First-principles data

Calculations on the gas-phase dissociative ionization e⁻ + YH(NMe2)2 → Y(NMe2)2⁺ + H + 2 e⁻ with B2GP-PLYP-D3(BJ)//ωB97X-D3(BJ) (remark: not checked against measurements) yield a thermochemical threshold at 0 K of 8.13 eV.
With r²SCAN-D4//ωB97X-D3(BJ), we obtain for the gas-phase dissociative electron attachment e⁻ + Ni(dmae)2 → Ni(dmae) + dmae⁻ (dmae: 2-dimethylaminoethoxo) (remark: not checked against measurements) a thermochemical threshold at 0 K of 2.95 eV.
Calculations on the gas-phase dissociative electron attachment e⁻ + SiF3(hmds) → SiF2(hmds) + F⁻ (hmds: bis(trimethylsilyl)amido) with B2GP-PLYP-D3(BJ)//ωB97X-D3(BJ) (remark: not checked against measurements) yield a thermochemical threshold at 0 K of 3.64 eV.
Calculations on the gas-phase dissociative electron attachment e⁻ + MoCl5(NiPr2) → MoCl5⁻ + NiPr2 with PBE0-D3(BJ)//ωB97X-D3(BJ) (remark: not checked against measurements) yield a thermochemical threshold at 0 K of -3.01 eV.